Simulation summary

Np2TaRh9 (P-3m1) | LDA | magnetization M 0.2 μB per atom
CeTiGe (P4/nmm), (1 0 0)-oriented surface, thickness t = 4.0 Å | PBEsol | magnetization M 0.6 μB per atom
copper(II) molybdate (Cmcm), (1 0 0)-oriented surface, thickness t = 8.4 Å | r²SCAN (remark: doubtful) | magnetization M 0.1 μB per atom
LaMn6Sn4Ge2 (P6/mmm), (10-11)-oriented surface, thickness t = 8.1 Å | LDA | magnetization M 1.2 μB per atom